| compound | symmetry | method | E_f [eV/atom] |
|---|---|---|---|
| C3 Ta1 Ti2 | No. 164 | WC | -0.87 |
| Ca1 In2 | No. 194 | LDA | -0.56 |